Relaxed structures from a DFT study of interstitial H in amorphous In-Si-Zn oxide (In:Si:Zn = 3:1:2)

They can include metastable forms and reference structures, such as a clean host or a free molecule. Learned potentials proposed many of the starting structures, and made any amorphous part.

A periodic cell (HIn30O85Si10Zn20, charge +1), relaxed in r2SCAN:
146
Lattice="12.1842 0 0 0 12.1842 0 0 0 12.1842" pbc="T T T"
O 4.363 10.499 0.028
O 9.336 4.073 0.063
O 9.094 10.329 0.122
Si 9.58 2.459 0.205
In 11.227 10.512 0.153
O 1.354 7.52 0.449
In 1.821 3.88 0.64
In 7.921 5.683 0.627
Si 2.875 10.926 0.574
O 2.99 0.358 0.73
O 9.14 7.616 0.737
O 5.886 6.68 0.756
O 3.739 2.953 0.865
O 0.146 0.027 1.015
In 11.419 7.253 1.008
Zn 4.807 4.626 1.088
O 0.08 5.005 1.226
O 3.717 8.078 1.195
O 3.041 5.572 1.273
In 5.954 11.323 1.274
Si 2.45 7.074 1.572
O 6.124 1.59 1.716
O 9.115 1.929 1.675
O 6.192 9.123 1.731
Si 5.238 7.802 1.767
In 8.367 9.305 1.811
O 11.548 9.287 1.812
O 2.4 10.368 2.052
Zn 11.902 1.598 2.269
In 3.294 1.397 2.536
O 1.548 2.682 2.509
O 8.408 5.229 2.537
O 5.879 4.135 2.67
O 7.659 11.278 2.668
Zn 9.151 0.333 2.828
In 0.492 10.824 2.801
Si 5.961 2.544 3.026
Zn 9.097 3.487 3.002
O 11.053 6.629 3.015
O 4.764 11.701 2.971
Zn 11.81 4.806 3.066
O 1.846 7.296 3.059
O 11.005 3.017 3.254
O 4.931 7.205 3.269
O 11.027 12.025 3.278
O 8.785 8.54 3.619
Zn 3.405 10.639 3.762
O 4.66 2.18 3.881
O 2.101 0.182 4.034
O 7.331 2.417 3.96
Zn 2.096 3.861 4.023
In 9.095 6.467 4.062
In 5.66 5.43 4.242
Zn 6.275 11.501 4.196
In 11.917 7.88 4.398
O 3.47 5.127 4.669
In 3.175 7.282 4.74
O 9.273 0.982 4.819
O 0.123 9.968 4.812
O 9.244 4.42 4.868
O 0.485 4.603 4.902
O 7.14 6.726 5.011
Zn 11.541 2.984 5.122
O 3.101 9.42 5.151
Si 7.865 1.591 5.282
In 7.744 8.96 5.322
In 10.784 11.616 5.335
Si 1.763 0.985 5.45
O 5.987 10.023 5.399
O 0.12 1.252 5.547
O 2.478 2.456 5.489
O 10.321 7.302 5.609
O 6.815 0.46 5.708
O 1.286 7.427 5.807
O 9.241 10.295 6.072
O 5.714 4.547 6.182
Si 9.02 4.06 6.39
O 8.106 2.67 6.519
In 3.817 3.801 6.472
Zn 1.008 5.625 6.502
In 1.302 9.439 6.582
O 4.44 7.399 6.697
O 2.003 0.073 6.766
In 4.547 9.512 6.804
O 10.508 3.529 6.926
In 6.546 6.348 7.026
Zn 9.904 8.149 7.25
O 8.467 5.238 7.316
O 7.698 8.152 7.282
O 10.976 11.906 7.441
Zn 6.391 11.98 7.529
Zn 9.068 11.36 7.635
O 2.598 5.126 7.651
Zn 0.26 0.978 7.751
O 11.806 8.962 7.858
O 5.713 1.551 7.963
O 11.984 5.488 8.048
O 2.803 9.793 7.962
Si 11.397 3.993 8.244
O 0.38 2.872 8.34
O 3.489 2.703 8.358
O 5.713 10.408 8.395
Zn 7.57 2.186 8.494
In 3.598 6.817 8.644
Zn 2.559 11.581 8.628
O 8.02 0.344 8.706
Zn 7.359 9.3 8.734
O 5.676 6.219 8.928
Si 4.545 1.668 9.041
O 9.756 7.3 9.035
In 11.388 10.59 9.168
O 9.145 10.149 9.291
O 0.816 12.056 9.347
In 2.038 3.829 9.401
In 8.844 5.394 9.411
O 7.509 3.757 9.453
In 11.877 7.275 9.453
O 1.741 7.444 9.457
O 3.893 0.319 9.643
O 10.453 4.024 9.557
In 5.785 4.558 10.194
O 3.706 5.104 10.323
O 4.285 8.271 10.253
O 5.096 2.413 10.427
Zn 5.266 10.251 10.431
O 7.008 9.117 10.636
In 8.546 11.738 10.721
O 7.715 6.392 10.838
O 11.383 9.1 10.751
O 10.752 11.921 10.782
O 1.117 4.803 10.938
Zn 5.993 7.468 10.868
In 9.158 8.363 10.887
O 1.805 2.295 11.05
H 3.293 5.442 11.132
In 2.384 8.528 11.074
In 0.333 0.866 11.2
O 8.644 1.673 11.314
O 10.935 6.529 11.252
In 11.341 4.518 11.535
Zn 3.541 1.633 11.563
O 1.802 10.429 11.639
O 6.585 12.066 11.586
In 6.649 2.027 11.93
O 11.202 2.358 12.132
O 6.39 4.13 12.147

A periodic cell (HIn30O85Si10Zn20, charge +1), relaxed in HSE06:
146
Lattice="12.1842 0 0 0 12.1842 0 0 0 12.1842" pbc="T T T"
O 4.378 10.504 0.042
O 9.347 4.075 0.059
O 9.076 10.317 0.107
In 11.191 10.515 0.13
Si 9.586 2.463 0.196
O 1.366 7.511 0.459
In 1.824 3.873 0.644
In 7.923 5.673 0.625
Si 2.886 10.916 0.585
O 2.991 0.344 0.745
O 9.138 7.615 0.722
O 5.899 6.681 0.753
O 3.726 2.939 0.854
O 0.12 0.006 0.992
In 11.43 7.257 1.02
Zn 4.81 4.597 1.089
O 0.093 4.996 1.23
O 3.725 8.067 1.188
O 3.052 5.56 1.256
In 5.962 11.319 1.281
Si 2.466 7.056 1.57
O 6.137 1.613 1.717
O 9.14 1.928 1.665
O 6.194 9.114 1.72
Si 5.246 7.794 1.763
In 8.353 9.29 1.794
O 11.533 9.291 1.774
O 2.387 10.375 2.063
Zn 11.911 1.597 2.287
In 3.294 1.399 2.529
O 1.558 2.683 2.51
O 8.433 5.228 2.521
O 5.877 4.149 2.688
O 7.669 11.264 2.655
Zn 9.148 0.334 2.822
In 0.465 10.794 2.768
Si 5.959 2.556 3.025
Zn 9.104 3.483 3.003
O 11.055 6.65 3.021
O 1.865 7.275 3.05
O 4.784 11.69 2.972
Zn 11.81 4.82 3.068
O 11.01 3.03 3.256
O 4.934 7.202 3.262
O 11.045 12.026 3.278
O 8.739 8.521 3.602
Zn 3.389 10.667 3.771
O 4.651 2.188 3.858
O 7.325 2.429 3.96
Zn 2.106 3.87 4.032
O 2.145 0.211 4.065
In 9.066 6.468 4.051
Zn 6.288 11.486 4.202
In 5.642 5.437 4.256
In 11.881 7.882 4.426
O 3.471 5.157 4.685
In 3.166 7.293 4.725
O 9.275 1.005 4.798
O 0.124 9.955 4.8
O 9.247 4.438 4.875
O 0.492 4.614 4.9
O 7.126 6.714 5.019
Zn 11.545 3.003 5.123
O 3.108 9.407 5.144
Si 7.869 1.601 5.272
In 7.771 8.973 5.33
In 10.79 11.635 5.321
O 6.008 10.022 5.43
Si 1.782 1.025 5.46
O 0.139 1.274 5.53
O 2.494 2.495 5.5
O 10.273 7.327 5.596
O 6.826 0.47 5.703
O 1.27 7.426 5.788
O 9.207 10.378 6.01
O 5.694 4.566 6.192
Si 9.019 4.071 6.392
O 8.114 2.678 6.509
In 3.81 3.833 6.494
Zn 1.011 5.628 6.509
In 1.29 9.407 6.58
O 4.43 7.405 6.727
O 2.014 0.159 6.799
In 4.54 9.504 6.796
O 10.504 3.549 6.936
In 6.541 6.354 7.029
O 8.461 5.24 7.324
O 7.723 8.146 7.275
Zn 9.893 8.055 7.291
O 10.999 11.896 7.417
Zn 6.378 11.974 7.527
Zn 9.089 11.378 7.622
O 2.59 5.133 7.67
Zn 0.273 0.982 7.751
O 11.803 8.948 7.864
O 2.788 9.825 7.917
O 5.693 1.536 7.964
O 11.977 5.505 8.052
O 0.373 2.889 8.345
Si 11.395 4.012 8.251
O 3.512 2.743 8.379
O 5.702 10.392 8.389
Zn 7.551 2.179 8.469
Zn 2.541 11.593 8.63
O 8.01 0.337 8.697
In 3.602 6.805 8.66
Zn 7.361 9.312 8.717
O 5.676 6.2 8.931
Si 4.541 1.678 9.05
O 9.762 7.269 9.079
In 11.376 10.585 9.155
O 9.139 10.157 9.272
O 7.497 3.748 9.437
In 2.034 3.817 9.413
In 8.832 5.368 9.418
O 0.789 12.042 9.359
In 11.887 7.284 9.48
O 1.749 7.456 9.469
O 3.859 0.35 9.649
O 10.461 4.045 9.566
In 5.783 4.535 10.189
O 3.714 5.097 10.324
O 4.284 8.254 10.266
O 5.111 2.401 10.434
Zn 5.258 10.171 10.435
O 7.019 9.081 10.616
O 11.359 9.111 10.736
In 8.54 11.744 10.71
O 7.724 6.361 10.843
O 10.73 11.918 10.767
O 1.126 4.776 10.95
Zn 6.005 7.438 10.875
In 9.152 8.361 10.889
O 1.785 2.275 11.048
H 3.303 5.421 11.136
In 2.396 8.507 11.096
In 0.307 0.863 11.196
O 8.64 1.681 11.315
O 10.987 6.538 11.279
In 11.351 4.526 11.548
Zn 3.518 1.607 11.552
O 1.837 10.403 11.643
O 6.613 12.074 11.618
In 6.656 2.023 11.937
O 11.201 2.364 12.109
O 6.39 4.124 12.138

A periodic cell (HIn30O85Si10Zn20, charge +1), relaxed in r2SCAN:
146
Lattice="12.1842 0 0 0 12.1842 0 0 0 12.1842" pbc="T T T"
O 9.351 4.019 0.104
O 4.394 10.548 0.056
Si 9.597 2.4 0.233
O 9.037 10.318 0.159
In 11.152 10.455 0.217
O 1.384 7.506 0.518
Si 2.899 10.951 0.589
In 7.915 5.653 0.658
O 2.987 0.394 0.759
O 5.887 6.666 0.831
O 9.202 7.605 0.77
O 3.701 3.066 0.877
In 1.885 4.085 0.929
Zn 4.832 4.74 1.046
In 11.426 7.24 1.031
O 0.136 12.14 1.043
O 3.738 8.138 1.236
O 0.058 5.032 1.279
In 5.978 11.356 1.289
O 3.079 5.667 1.582
O 6.098 1.632 1.69
O 9.112 1.886 1.697
Si 2.466 7.18 1.691
Si 5.253 7.82 1.813
O 6.211 9.133 1.75
In 8.36 9.278 1.842
O 11.565 9.265 1.873
O 2.423 10.395 2.068
Zn 11.886 1.581 2.269
In 3.287 1.357 2.61
O 1.558 2.666 2.578
O 5.887 4.176 2.645
O 8.438 5.213 2.558
O 7.655 11.277 2.697
In 0.512 10.818 2.836
Zn 9.154 0.309 2.862
Si 5.955 2.587 3.003
Zn 9.093 3.46 3.021
O 11.058 6.634 3.047
O 4.766 11.722 2.996
Zn 11.759 4.814 3.128
O 1.831 7.475 3.15
O 11.005 3.012 3.254
O 4.935 7.26 3.327
O 11.039 12.036 3.291
O 8.816 8.535 3.646
Zn 3.441 10.596 3.773
O 4.659 2.234 3.877
O 7.318 2.45 3.954
O 2.091 0.153 4.069
Zn 2.094 3.844 4.103
In 9.108 6.462 4.088
In 5.66 5.45 4.24
Zn 6.285 11.508 4.22
In 11.934 7.914 4.395
O 3.484 5.123 4.674
O 9.28 1.049 4.81
In 3.18 7.273 4.825
O 0.117 9.99 4.849
O 9.289 4.415 4.901
O 0.469 4.585 4.929
O 7.158 6.725 5.017
Zn 11.515 2.966 5.134
O 3.107 9.422 5.188
Si 7.861 1.625 5.278
In 7.766 9.001 5.329
O 5.982 10.022 5.405
In 10.79 11.662 5.352
Si 1.746 0.957 5.484
O 2.493 2.412 5.515
O 0.113 1.252 5.564
O 10.357 7.282 5.624
O 6.812 0.494 5.706
O 1.27 7.435 5.842
O 9.172 10.436 5.997
O 5.743 4.559 6.184
In 3.873 3.752 6.449
Si 9.046 4.06 6.423
O 8.11 2.685 6.533
Zn 0.968 5.637 6.503
In 1.287 9.444 6.609
O 4.476 7.394 6.74
O 1.96 0.03 6.794
In 4.546 9.51 6.827
O 10.528 3.527 6.973
In 6.576 6.365 7.03
Zn 9.89 7.982 7.296
O 7.779 8.159 7.269
O 8.489 5.231 7.356
O 2.636 5.166 7.511
O 10.966 11.911 7.463
Zn 6.38 11.995 7.528
Zn 9.05 11.387 7.625
Zn 0.274 0.953 7.827
O 11.792 8.909 7.888
O 5.706 1.571 7.958
O 2.793 9.722 7.99
O 12.073 5.431 8.148
O 3.47 2.664 8.328
Si 11.419 3.952 8.305
O 0.419 2.852 8.399
O 5.744 10.398 8.375
Zn 7.549 2.189 8.494
O 8.005 0.35 8.72
In 3.667 6.808 8.717
Zn 7.366 9.293 8.72
Zn 2.527 11.504 8.664
Si 4.51 1.611 9.023
O 5.84 6.327 8.983
O 9.766 7.231 9.094
In 2.144 4.047 9.245
In 11.322 10.531 9.171
O 9.132 10.146 9.272
O 0.77 11.913 9.356
O 3.953 0.194 9.537
O 7.435 3.737 9.495
In 8.801 5.341 9.47
In 11.885 7.287 9.482
O 10.449 3.995 9.599
O 1.755 7.346 9.555
In 5.64 4.516 10.124
O 3.7 5.143 10.159
O 4.314 8.328 10.272
O 5.036 2.329 10.441
Zn 5.247 10.284 10.418
O 7.019 9.136 10.628
In 8.51 11.713 10.721
O 1.863 1.915 10.782
Zn 6.035 7.457 10.793
O 11.314 9.059 10.803
O 10.703 11.85 10.817
O 7.804 6.444 10.916
In 9.121 8.341 10.911
H 1.457 2.823 11.015
O 1.16 4.214 11.085
In 2.429 8.484 11.131
In 0.306 0.674 11.231
O 8.666 1.65 11.318
O 11.086 6.449 11.279
In 11.345 4.446 11.593
O 6.588 12.093 11.594
Zn 3.572 1.726 11.665
O 1.847 10.418 11.65
In 6.673 2.061 11.894
O 6.372 4.155 12.087
O 11.226 2.274 12.18

A periodic cell (HIn30O85Si10Zn20, charge +1), relaxed in HSE06:
146
Lattice="12.1842 0 0 0 12.1842 0 0 0 12.1842" pbc="T T T"
O 9.365 4.021 0.104
O 9.018 10.305 0.144
O 4.406 10.549 0.072
Si 9.602 2.404 0.224
In 11.116 10.451 0.191
O 1.391 7.496 0.533
Si 2.908 10.94 0.601
In 7.918 5.64 0.654
O 2.991 0.38 0.774
O 5.892 6.659 0.824
O 9.207 7.604 0.756
O 3.691 3.058 0.863
In 1.887 4.08 0.926
In 11.429 7.236 1.036
O 0.106 12.115 1.023
Zn 4.837 4.718 1.052
O 3.743 8.123 1.238
O 0.066 5.023 1.277
In 5.985 11.348 1.298
O 3.079 5.654 1.582
O 6.112 1.649 1.69
O 9.138 1.882 1.688
Si 2.475 7.165 1.698
O 6.213 9.116 1.738
Si 5.258 7.806 1.81
In 8.349 9.261 1.825
O 11.546 9.264 1.83
O 2.407 10.402 2.079
Zn 11.894 1.574 2.293
O 8.466 5.216 2.542
In 3.288 1.357 2.605
O 1.57 2.669 2.576
O 5.892 4.184 2.664
O 7.66 11.262 2.688
In 0.481 10.78 2.8
Zn 9.151 0.306 2.859
Si 5.956 2.593 3.002
Zn 9.099 3.456 3.019
O 11.061 6.649 3.049
O 4.78 11.713 2.994
Zn 11.758 4.821 3.123
O 1.844 7.464 3.151
O 11.01 3.018 3.258
O 4.939 7.248 3.32
O 11.056 12.027 3.295
O 8.767 8.518 3.631
Zn 3.418 10.628 3.786
O 4.653 2.238 3.854
O 7.316 2.45 3.953
O 2.139 0.18 4.099
Zn 2.108 3.853 4.107
In 9.089 6.464 4.08
Zn 6.29 11.498 4.225
In 5.647 5.449 4.255
In 11.921 7.899 4.417
O 3.486 5.15 4.693
O 9.277 1.046 4.799
In 3.181 7.284 4.817
O 0.127 9.97 4.834
O 9.295 4.428 4.903
O 0.478 4.597 4.921
O 7.149 6.704 5.023
Zn 11.524 2.984 5.136
O 3.12 9.411 5.185
Si 7.864 1.625 5.272
In 7.788 9.012 5.335
In 10.805 11.667 5.345
O 6.003 10.02 5.431
Si 1.765 0.994 5.493
O 0.131 1.269 5.542
O 2.507 2.45 5.528
O 10.327 7.302 5.61
O 6.819 0.499 5.708
O 1.267 7.431 5.831
O 9.174 10.464 5.975
O 5.722 4.573 6.198
Si 9.048 4.068 6.42
O 8.121 2.689 6.52
In 3.862 3.785 6.474
Zn 0.973 5.635 6.507
In 1.284 9.414 6.605
O 1.968 0.108 6.825
O 4.468 7.4 6.766
In 4.547 9.503 6.822
O 10.528 3.544 6.979
In 6.571 6.368 7.031
Zn 9.884 7.951 7.31
O 7.782 8.155 7.259
O 8.484 5.231 7.355
O 10.986 11.911 7.442
O 2.628 5.177 7.534
Zn 6.362 11.999 7.539
Zn 9.069 11.413 7.614
Zn 0.288 0.961 7.83
O 11.798 8.908 7.892
O 5.684 1.572 7.959
O 2.786 9.755 7.951
O 12.064 5.447 8.147
Si 11.417 3.97 8.31
O 3.481 2.704 8.352
O 0.414 2.873 8.407
O 5.73 10.388 8.375
Zn 7.529 2.194 8.47
O 7.992 0.353 8.71
In 3.674 6.804 8.733
Zn 7.369 9.306 8.704
Zn 2.511 11.517 8.666
Si 4.5 1.627 9.032
O 5.843 6.312 8.984
O 9.77 7.219 9.112
In 11.31 10.531 9.159
In 2.143 4.063 9.261
O 9.124 10.164 9.253
O 0.745 11.904 9.37
O 3.922 0.227 9.543
O 7.425 3.743 9.477
In 8.793 5.332 9.462
In 11.889 7.299 9.494
O 10.45 4.019 9.602
O 1.758 7.363 9.561
In 5.639 4.501 10.123
O 3.712 5.145 10.155
O 4.309 8.307 10.288
Zn 5.245 10.208 10.431
O 5.044 2.325 10.45
O 7.03 9.099 10.61
In 8.503 11.721 10.71
O 1.834 1.897 10.803
Zn 6.045 7.427 10.797
O 11.287 9.068 10.782
O 10.679 11.846 10.805
O 7.824 6.421 10.92
In 9.115 8.332 10.91
H 1.445 2.805 11.016
O 1.163 4.203 11.089
In 0.27 0.674 11.23
In 2.434 8.46 11.153
O 8.658 1.66 11.32
O 11.132 6.455 11.29
In 11.352 4.453 11.596
O 6.612 12.097 11.625
Zn 3.555 1.704 11.657
O 1.879 10.389 11.657
In 6.675 2.056 11.901
O 6.376 4.148 12.081
O 11.223 2.277 12.154

A periodic cell (HIn30O85Si10Zn20, charge +1), relaxed in r2SCAN:
146
Lattice="12.1842 0 0 0 12.1842 0 0 0 12.1842" pbc="T T T"
O 9.306 4.082 0.066
O 9.041 10.212 0.085
O 4.446 10.44 0.053
Si 9.566 2.463 0.193
In 11.065 10.663 0.29
O 1.357 7.458 0.543
Si 2.935 10.848 0.544
In 1.818 3.951 0.567
O 3.011 0.288 0.688
In 7.837 5.606 0.691
O 5.863 6.585 0.849
O 9.112 7.552 0.837
O 3.71 2.949 0.851
O 0.178 0.04 0.984
Zn 4.764 4.636 1.047
In 11.422 7.296 1.097
O 0.042 5.034 1.224
O 3.707 7.996 1.209
In 5.974 11.32 1.282
O 2.983 5.507 1.523
O 6.111 1.556 1.698
O 9.085 1.917 1.653
Si 2.426 7.03 1.696
Si 5.232 7.744 1.814
O 6.179 9.066 1.773
O 11.54 9.334 1.82
In 8.326 9.246 1.855
O 2.421 10.323 2.024
Zn 11.92 1.62 2.234
In 3.253 1.384 2.487
O 1.526 2.679 2.462
O 5.858 4.111 2.639
O 8.399 5.184 2.586
O 7.674 11.241 2.66
Zn 9.142 0.332 2.821
In 0.54 10.827 2.826
Si 5.931 2.521 3
Zn 9.086 3.446 3.018
O 4.772 11.658 2.981
Zn 11.795 4.79 3.058
O 11.055 6.626 3.069
O 10.993 3.002 3.233
O 1.817 7.362 3.157
O 11.022 12.002 3.229
O 4.893 7.192 3.325
O 8.81 8.513 3.66
Zn 3.433 10.564 3.745
O 4.622 2.152 3.841
O 2.055 0.136 3.997
O 7.294 2.408 3.953
Zn 2.097 3.85 3.976
In 9.093 6.434 4.095
In 5.632 5.381 4.236
Zn 6.266 11.455 4.209
In 11.922 7.865 4.458
O 3.454 5.091 4.681
O 9.268 1.004 4.777
In 3.171 7.242 4.823
O 0.118 9.963 4.833
O 9.293 4.377 4.893
O 0.48 4.581 4.881
O 7.125 6.686 5.003
Zn 11.515 2.987 5.109
O 3.111 9.392 5.169
Si 7.852 1.581 5.262
In 7.769 8.957 5.347
In 10.781 11.636 5.306
Si 1.721 0.949 5.416
O 2.453 2.406 5.443
O 0.083 1.242 5.503
O 5.998 10.002 5.451
O 10.316 7.276 5.648
O 6.822 0.435 5.69
O 1.274 7.412 5.875
O 9.213 10.368 6.021
O 5.689 4.505 6.185
Si 9.031 4.019 6.41
O 8.1 2.64 6.517
In 3.795 3.72 6.462
Zn 1.003 5.574 6.491
In 1.292 9.438 6.602
O 1.932 0.042 6.745
O 4.439 7.346 6.744
In 4.539 9.46 6.841
O 10.503 3.494 6.979
In 6.536 6.323 7.001
O 8.458 5.209 7.309
Zn 9.904 8.029 7.317
O 7.76 8.119 7.282
O 10.973 11.932 7.427
Zn 6.382 11.915 7.49
O 2.573 5.056 7.597
Zn 9.072 11.349 7.62
Zn 0.262 1.014 7.743
O 5.688 1.474 7.941
O 11.796 8.945 7.922
O 11.968 5.489 8.039
O 2.793 9.785 7.959
O 3.442 2.588 8.334
Si 11.39 3.996 8.29
O 0.367 2.874 8.409
O 5.75 10.348 8.398
Zn 7.52 2.135 8.475
Zn 2.503 11.539 8.642
O 8.005 0.294 8.697
In 3.627 6.655 8.699
Zn 7.416 9.282 8.725
O 5.823 6.222 8.948
Si 4.509 1.563 9.017
O 9.773 7.255 9.109
In 11.371 10.648 9.145
O 9.223 10.108 9.32
O 7.421 3.701 9.445
In 2.098 3.852 9.44
In 8.733 5.341 9.4
In 11.945 7.232 9.432
O 0.787 12.088 9.368
O 1.794 7.424 9.491
O 3.896 0.196 9.611
O 10.419 4.079 9.586
In 5.631 4.439 10.131
O 3.696 5.063 10.223
O 4.372 8.231 10.221
O 5.066 2.284 10.416
Zn 5.254 10.187 10.41
O 7.035 9.066 10.61
Zn 6.047 7.371 10.709
In 8.521 11.714 10.696
O 10.698 11.952 10.809
O 1.005 4.812 10.898
O 7.776 6.378 10.913
O 11.832 9.357 10.851
In 9.05 8.212 10.971
O 1.807 2.314 11.059
H 0.569 9.663 11.078
In 0.287 0.938 11.18
In 2.582 8.253 11.209
O 8.645 1.679 11.289
O 10.979 6.735 11.298
Zn 3.527 1.624 11.57
In 11.263 4.63 11.559
O 1.976 10.244 11.565
O 6.617 12.049 11.596
In 6.648 2.011 11.911
O 11.189 2.391 12.148
O 6.351 4.099 12.098

A periodic cell (HIn30O85Si10Zn20, charge +1), relaxed in HSE06:
146
Lattice="12.1842 0 0 0 12.1842 0 0 0 12.1842" pbc="T T T"
O 9.32 4.084 0.073
O 9.053 10.172 0.057
O 4.46 10.448 0.064
Si 9.574 2.467 0.189
In 11.064 10.646 0.256
In 1.812 3.95 0.571
O 1.37 7.453 0.553
Si 2.947 10.841 0.557
O 3.016 0.278 0.702
In 7.833 5.588 0.696
O 3.691 2.941 0.838
O 5.869 6.572 0.848
O 9.113 7.534 0.841
O 0.151 0.026 0.967
Zn 4.766 4.614 1.051
In 11.437 7.294 1.108
O 0.039 5.042 1.225
O 3.718 7.987 1.209
In 5.985 11.312 1.29
O 2.986 5.499 1.512
O 9.111 1.912 1.648
O 6.125 1.566 1.693
Si 2.443 7.02 1.698
Si 5.242 7.729 1.811
O 6.19 9.045 1.757
In 8.325 9.229 1.84
O 11.534 9.337 1.792
O 2.41 10.33 2.032
Zn 11.918 1.622 2.244
In 3.237 1.398 2.471
O 1.524 2.688 2.458
O 8.408 5.181 2.581
O 7.692 11.219 2.642
O 5.848 4.109 2.659
Zn 9.143 0.327 2.819
In 0.521 10.81 2.803
Si 5.927 2.517 2.995
Zn 9.087 3.441 3.021
O 4.802 11.63 2.984
Zn 11.785 4.804 3.061
O 11.053 6.648 3.078
O 10.993 3.015 3.236
O 1.836 7.35 3.152
O 11.039 12.002 3.239
O 4.9 7.182 3.319
O 8.762 8.496 3.65
O 4.612 2.136 3.811
Zn 3.418 10.589 3.753
O 2.078 0.157 4.008
O 7.285 2.405 3.952
Zn 2.098 3.862 3.986
In 9.068 6.435 4.089
In 5.619 5.378 4.248
Zn 6.281 11.437 4.219
In 11.892 7.869 4.481
O 3.454 5.116 4.694
O 9.267 1.014 4.766
In 3.169 7.253 4.811
O 0.124 9.953 4.827
O 9.296 4.392 4.901
O 0.481 4.592 4.881
O 7.111 6.665 5.013
Zn 11.515 3.003 5.109
O 3.125 9.382 5.168
Si 7.854 1.584 5.257
In 10.792 11.647 5.3
Si 1.736 0.98 5.415
O 2.468 2.436 5.442
In 7.792 8.967 5.359
O 0.099 1.262 5.491
O 6.021 10 5.487
O 10.278 7.3 5.64
O 6.833 0.438 5.692
O 1.262 7.414 5.855
O 9.203 10.413 5.988
O 5.664 4.517 6.195
Si 9.029 4.029 6.412
O 8.105 2.647 6.506
In 3.78 3.75 6.481
Zn 1 5.58 6.497
In 1.291 9.409 6.598
O 1.946 0.11 6.76
O 4.428 7.348 6.769
In 4.538 9.448 6.842
O 10.497 3.513 6.991
In 6.526 6.325 7.004
O 8.449 5.209 7.317
Zn 9.889 7.988 7.341
O 7.763 8.114 7.276
O 10.992 11.933 7.405
Zn 6.368 11.909 7.499
O 2.56 5.064 7.612
Zn 9.09 11.376 7.608
Zn 0.274 1.027 7.738
O 5.666 1.462 7.941
O 11.801 8.942 7.927
O 2.783 9.813 7.924
O 11.955 5.509 8.044
O 3.461 2.628 8.349
Si 11.385 4.017 8.298
O 0.359 2.897 8.413
O 5.738 10.331 8.403
Zn 7.498 2.135 8.451
Zn 2.488 11.559 8.63
O 7.992 0.295 8.69
In 3.627 6.642 8.714
Zn 7.426 9.291 8.717
Si 4.502 1.577 9.023
O 5.823 6.204 8.951
O 9.77 7.25 9.141
In 11.364 10.653 9.128
O 9.221 10.134 9.288
O 7.41 3.699 9.432
In 8.721 5.325 9.401
In 11.947 7.25 9.439
O 0.764 12.089 9.371
In 2.094 3.85 9.454
O 1.795 7.418 9.5
O 3.856 0.234 9.617
O 10.421 4.104 9.595
In 5.629 4.418 10.132
O 3.705 5.049 10.211
O 4.361 8.201 10.244
O 5.08 2.272 10.422
Zn 5.254 10.108 10.421
O 7.047 9.023 10.597
Zn 6.051 7.337 10.708
In 8.527 11.718 10.683
O 11.868 9.389 10.828
O 10.684 11.948 10.799
O 1.006 4.789 10.915
O 7.789 6.347 10.922
In 9.037 8.181 10.992
O 1.789 2.301 11.057
H 0.599 9.701 11.052
In 0.267 0.938 11.177
In 2.57 8.241 11.215
O 8.646 1.688 11.293
O 11.011 6.755 11.31
Zn 3.506 1.604 11.556
In 11.265 4.646 11.566
O 2.003 10.229 11.574
O 6.659 12.046 11.627
In 6.659 2.001 11.913
O 11.19 2.398 12.13
O 6.353 4.084 12.094
